Simulation summary

CH2CHCHCHCHCH ring adsorbed on Co(0001) by rev-vdW-DF2 -> q_ads (Bader) -0.48 e, work function shift on adsorption at 1 adsorbate per 0.85 nm² -1.10 eV, highest harmonic vibrational frequency of the adsorbate 3047 1/cm
[Bi(C2H6O7P2)(H2O)6]⁺ in aqueous solution, dodecahedral, singlet, ligand bound by 2 phosphoryl O, protonated at alcohol O and phosphoryl O ×2; ligand, in any protonation state: 1-hydroxyethane-1,1-diphosphonate by B3LYP-D4/C-PCM with no outer waters -> shortest bond length from Bi to the ligand's phosphoryl O 2.311 Å, longest bond length from Bi to the ligand's phosphoryl O 2.328 Å, minimum Bi–O(H2O) bond distance 2.507 Å, d_max(Bi–OH2) 2.636 Å
TaF5 on clean Ge(100)-p(2×2) with buckled dimers, adsorbed without dissociation, 0.78/nm² by r2SCAN+rVV10 (remark: this method missed its lab check; counts from the monomer, though the vapour can be largely dimers) -> adsorption energy (negative if bound) -1.13 eV
amorphous In-Zn oxide (In:Zn = 1:1), 36 Zn atoms, defect-free, quenched sample 4 by DFT (r2SCAN) (remark: such values missed their lab check; a learned potential made the glass) -> avg. ⁶⁷Zn QCC magnitude (C_Q, all sites) 21.6 MHz, ⁶⁷Zn QCC C_Q (mean magnitude over the 32 atoms with oxygen coordination number 4) 21.8 MHz, ⁶⁷Zn QCC C_Q (mean magnitude over the 4 atoms with oxygen coordination number 5) 20.4 MHz
monoclinic (P21/c) Hf0.5Zr0.5O2 with Y on 6.25% of the cation sites and compensating vacancies on 1.56% of the O sites, clamped to the polar phase's (111) plane at +2% biaxial strain, in its own lowest orientation, one quasi-random Hf15Zr15Y2O63 cell by DFT (r2SCAN) (remark: not checked against measurements) -> total energy relative to the ferroelectric orthorhombic (Pca2_1) film -4.0 meV per formula unit
gas-phase dissociation SnEtCl3⁺ → SnEtCl2⁺ + Cl by ωB97M-V//ωB97X-D3(BJ) (remark: not checked against measurements) -> dissociation energy at 0 K 1.56 eV
wurtzite AlN with Ti on 4.17% of the cation sites and C on 4.17% of the anion sites, stress-free, one quasi-random Al46Ti2C2N46 cell, single domain by r2SCAN+rVV10 (remark: not checked against measurements) -> piezoelectric coefficient e33 1.56 C/m², piezoelectric coefficient e31 -0.58 C/m², piezoelectric coefficient e15 -0.27 C/m², effective e31 of a clamped film -1.05 C/m²
reaction Ru(cymene)(tmm)* + O* → Ru(cymene)* + CH2C(CH2)CH2O* on Ru(0001) precovered with 7.5 O per nm², 1.59 nm² cell, cymene: p-cymene, tmm: trimethylenemethane by harmonic transition-state theory on RPBE//rev-vdW-DF2 (remark: only an estimate, as no saddle converged; may be too fast, as any rise to the separated fragments isn't counted) -> log10(k_f/s⁻¹) at 200 °C, per site at unit coverages 3.3, log10(k_f/s⁻¹) at 300 °C, per site at unit coverages 4.9, log10(k_f/s⁻¹) at 400 °C, per site at unit coverages 6.1
TaCp(CO)4 adsorbed on Si-terminated TaSi2(10-12) by rev-vdW-DF2 (remark: this method missed its lab check on binding energies; the surface itself rearranges) -> harmonic-oscillator adsorption free energy at 10 Pa, 200 °C 0.37 eV, harmonic-oscillator adsorption free energy at 10 Pa, 300 °C 0.69 eV, harmonic-oscillator adsorption free energy at 10 Pa, 400 °C 1.01 eV
SiO adsorbed on Si-terminated CoSi2(111) by detailed balance with unit sticking on optB88-vdW//rev-vdW-DF2 (remark: the same calculation in rev-vdW-DF2 missed its lab check on binding energies) -> log10(k_des/s⁻¹) at 200 °C -7.8, log10(k_des/s⁻¹) at 300 °C -3.6, log10(k_des/s⁻¹) at 400 °C -0.6
decomposition of surface-bound CH3CCCCH3 to surface-bound CH3CC and CH3C on aluminum-terminated RuAl(100) by RPBE//rev-vdW-DF2 (remark: not checked against measurements) -> ΔE_rxn (species adsorbed separately) 1.25 eV
a-Al2O3 on a-InGaZn4O7, Al atom (bonded to 5 O at 1.79 to 2.07 Å; 2.0 Å from the defect's centre; 1.8 Å into the amorphous Al2O3 from the interface) at an O vacancy with added 2 H (charge +4; 0.1 Å into the amorphous InGaZn4O7 from the interface) in a stack by HSE06 ΔSCF (remark: atoms' shifts narrowly missed their lab check; one small model of the interface; includes a wider rearrangement of the stack; the passivant doesn't stay bonded at the defect; the frozen core made Al's shifts 12% off in test molecules) -> ΔBE (Al 2p, same atom, with defect minus without) 2.01 eV
reaction MoHCp2* → MoCp2* + H* on Si-terminated Mo3Si(110) by RPBE//rev-vdW-DF2 -> forward activation barrier from the adsorbed reactant 0.40 eV
a-Al2O3 with an OH site density of 7.2 sites/nm², reaction O-H* + Hf(MeCp)2Me2 → O-Hf(MeCp)Me2* + MeCpH (Hf(MeCp)2Me2 = dimethylbis(methylcyclopentadienyl)hafnium), 2.22 nm² supercell by rev-vdW-DF2//r2SCAN+rVV10 (remark: r2SCAN+rVV10 missed its lab check on barriers; includes a surface proton's move; one patch of a glass that a learned potential made; the slab has a lower form) -> E_TS − E_IS, with the adsorbed state as initial state (IS) 0.93 eV
breakdown of Rh(C2H4)F5 already adsorbed on Al/Rh-terminated RhAl(110) into RhF5* and C2H4* by RPBE//rev-vdW-DF2 (remark: this method puts whole depositions too far uphill) -> ΔE_rxn (species adsorbed separately) -1.07 eV
Rh(111) + 1.0 F nm⁻² (terrace), etch step *RhF2 + *F → RhF3(g) (the Rh is an adatom, and takes F from the terrace), 0.99 nm² surface cell by rev-vdW-DF2//r2SCAN+rVV10 (remark: not checked against measurements; a structure isn't fully relaxed; its electronic state is in doubt; r2SCAN+rVV10's magnetism here may be an artefact; the open-shell product is less sure) -> E_rxn to the isolated products 3.71 eV, desorption energy of the volatile product 3.23 eV, desorption energy of the gaseous product relative to its most stable adsorbed state found 3.66 eV
substitutional W at the Ni site 0.2 Å below the Al/Ni-terminated NiAl(110) surface by BEEF-vdW on rescaled rev-vdW-DF2 geometries (remark: the same calculation in rev-vdW-DF2 missed its lab check on pure metals) -> formation energy of substitutional W on the Ni site, referenced to solid W and ferromagnetic solid Ni 2.48 eV, segregation energy E_seg with respect to the same type of site at a depth of 4.2 Å (negative if this site is favoured) 0.10 eV
SiH4 adsorbed on GaN(0001), with OH on three in four of the top Ga atoms and H2O on the rest, coverage 0.95 per nm², intact by r2SCAN+rVV10 (remark: the slab has an unscreened polarization field; the surface is metastable, as it has a lower form; at best metastable, as a reacted form is lower in r2SCAN+rVV10) -> minimum nonbonded Si(ads)···O(surf) distance 3.13 Å, largest change in silicon-hydrogen bond length on adsorption 0.003 Å
gaseous Hf(MeCp)2Me(OMe), name: methoxo(methyl)bis(methylcyclopentadienyl)hafnium by binary-encounter-Bethe (BEB) theory on Hartree-Fock orbitals with an ωB97M-V threshold (remark: not checked against measurements; Hartree-Fock's electronic state may differ from DFT's) -> 70 eV total electron ionisation (EI) cross-section 37.8 Å², 100 eV total electron ionisation (EI) cross-section 36.9 Å², 200 eV total electron ionisation (EI) cross-section 29.3 Å², 500 eV total electron ionisation (EI) cross-section 17.3 Å², 1000 eV total electron ionisation (EI) cross-section 10.5 Å²
bond cleavage in gaseous MoOCl(OH)⁻ yielding MoCl(OH)⁻ and a neutral O atom by ωB97M-V//ωB97X-D3(BJ) (remark: not checked against measurements) -> dissociation energy at 0 K 6.84 eV
gaseous B(OiPr)3, name: triisopropoxyborane by PBE0-D3(BJ)//ωB97X-D3(BJ) (remark: not checked against measurements) -> vertical ionization energy 9.49 eV, adiabatic ionization energy (rearranged cation) 8.60 eV
beta-trisilicon tetranitride, point defect Mn(Si), charge 0, spin 3/2, about Cs symmetry, nucleus: N with 2 Si at 1.75 Å and 1 Mn at 1.80 Å, 1.8 Å from the atom with the most spin by hybrid DFT (HSE06) -> l = 1 component of the spin population in the atom's PAW sphere -0.038 electrons
reaction SiBr3I* → SiBr3* + I* on Si-terminated ZrSi2(021) (axes c < a < b) by r2SCAN+rVV10//rev-vdW-DF2 (remark: the same calculation in rev-vdW-DF2 missed its lab check; the saddle is mainly another motion than the bond's breaking) -> forward activation barrier from the adsorbed reactant 0.08 eV, E_TS relative to the gas-phase reactant -0.59 eV
InGaZnO4 quenched into the amorphous state at 270 K ps⁻¹, O atom (bonded to 1 In and 2 Ga at 1.87 to 2.13 Å), quenched sample no. 3, free of defects by LAK on r2SCAN geometries (remark: such values missed their lab check; a learned potential made the glass) -> ¹⁷O QCC (C_Q) 3.68 MHz